DFT results

Sc-Zr-In compound ScZrIn (I4mm, #107), (100)-oriented surface, 4.9 Å film | r2SCAN+D3(BJ) | electron work function 3.28 eV
CaRu2GeAs (I4mm), (100) surface, 4.2 Å film | r2SCAN+rVV10 | electron work function 4.33 eV